Calculated properties

Within CCSD(T)//ωB97X-D3(BJ), the reaction TiCl2(NH2)2(g) + e⁻ → TiCl(NH2)2⁻(g) + Cl(g) (remark: not checked against measurements; some of this molecule's thresholds have a large triples correction; a ground state's spin is unsure) is found to have a thermodynamic threshold (T = 0 K) of 3.88 eV.
Within rev-vdW-DF2//r²SCAN+rVV10, the reaction Co* + 2 Cl* + 2 CH4(g) → Co(CH3)2(g) + 2 HCl(g) at the added Co atom (originally bonded to 4 Cl) on CoCl2(10-14) with one added CoCl2 unit (1.49 nm² cell) (remark: r2SCAN+rVV10 missed its lab check on which materials etch; its electronic state is in doubt) is found to have an overall reaction energy, normalised to the number of atoms removed of 5.11 eV.
the elementary step RhCl2* + H* → RhCl* + HCl* on Al/Rh-terminated RhAl(110) was studied in harmonic transition-state theory on rev-vdW-DF2 (remark: this method missed its lab check on barriers; only an estimate, as no saddle converged), where its log10 of the forward rate constant in site⁻¹ s⁻¹ at 200 °C and unit coverages equals -4.4, its log10 of the forward rate constant in site⁻¹ s⁻¹ at 300 °C and unit coverages equals -1.1, its log10 of the forward rate constant in site⁻¹ s⁻¹ at 400 °C and unit coverages equals 1.2 and its log10 of the site-normalized backward rate constant in s⁻¹ at unit coverages, 300 °C equals 12.2.
the asymmetric 48.9° grain boundary (1 -4 0)/(-10 -2 7) (Σ51) in CsCl-type IrAl was studied in PBEsol with spin–orbit coupling + Landauer transport (remark: the same calculation in r2SCAN missed its lab check on pure metals' clean boundaries; may not be converged), where its ASR (area-specific resistance) equals 8.75 fΩ m², its mean electron reflection probability for incidence from the (1 -4 0) grain equals 73.3 %, its mean electron reflection probability for incidence from the (-10 -2 7) grain equals 73.0 % and its conductance per area from the Landauer formula equals 0.08358 ×10¹⁵ S/m².